formula & theory & ΔE (vs. Pna21 phase) [meV atom⁻¹] \\
\hline
rutile-type SiO2 & PBE & 194.9 \\